Simulation summary

GGA-PBEsol run on hcp Mg, ε_biax = +1% in the (0001) plane (remark: doubtful: the k-mesh, or the interpolation on it, may be too coarse; without LO-TO splitting) finished: ω_max(Γ) = 256 cm⁻¹ [lab value: unstrained Mg (hcp, P63/mmc): highest zone-centre phonon = 7.23 THz (290 K, Γ3+ mode, from force-constant fit to measured phonon data)]
vdW-DF2 run on Zn₃P₂ in No. 167 finished: calculated direct gap Eg,dir = 0.324 eV [lab value: Zn3P2 (P42/nmc): band gap = 1.5 eV (300 K, direct)]
rigid-ion Morse (force field) run on Sc₂TiO₅ in No. 63, ε_biax = +0.8% in the (001) plane finished: strain energy = 1.895 meV atom⁻¹, mean in-plane stress (negative in compression) = 2.951 GPa
GGA-PBEsol run on Co₂Ir₄GaAl in No. 123 finished: c11 = 411.4 GPa, c12 = 138.1 GPa, c13 = 237.3 GPa, c33 = 313.7 GPa, c44 = 135.7 GPa, Poisson's ratio (Hill) = 0.359
TM run on Ti2CoAl5 in C2/m finished: E_form = -0.24 eV per atom
r²SCAN+D3(BJ) run on C₂Cl₆Zn in No. 14, at p = 2 GPa finished: volume = 21.3 Å3/atom
v2-sregTM run on ZrNb₂ReS₈ in No. 156, +2.25% [11̄00]/[112̄0] shear strain finished: near-Fermi-level density of states (DOS, window half-width ≈ 0.4 eV) = 0.579 states/eV per atom
HSE12 run on CsRb2Au3Sb2 in R-3m finished: E_onset (α = 10 μm⁻¹) = 2.431 eV, reflectance (589 nm) = 30.16 %, n at 589 nm = 3.435, extinction coefficient k at 589 nm = 0.076, n at 193 nm = 1.245, extinction coefficient k at 193 nm = 1.261